First-principles data

## amorphous SiO2 with 4.1 OH per nm², band of the antisymmetric Hf-O stretch of O bonded to C and Hf (mixed with the O-C stretch of CH3 bonded to O; one mode per cell) at the reacting site before the step O-H* + O-Hf(OMe)3* → (O)2Hf(OMe)2* + MeOH (earlier: Hf(OMe)4 monomer binds at O-H and loses OMe as MeOH), 1.5 nm² cell
rev-vdW-DF2 results
remark: such values missed their lab check in r2SCAN+rVV10; one small patch, and a learned potential made the glass; less sure, as it couples to atoms that were held
vibrational frequency in the harmonic approximation: 488 cm-1